Computed values

- AlVO4 in C2/m, F on O's site, site 4i at 0.14 0 0.01: r2SCAN with HSE06 band edges (remark: further charges may be stable) transition level above valence band (+1/0) 2.48 eV, transition level below conduction band (+1/0) 1.39 eV
- BaMn<sub>2</sub>As<sub>2</sub> in I4/mmm, (001) face, half a plane of Ba termination above As: r2SCAN (remark: The ionisation energy lies outside the usual range, so it may be wrong) outer atoms move out from slab middle (Ba) -0.55 Å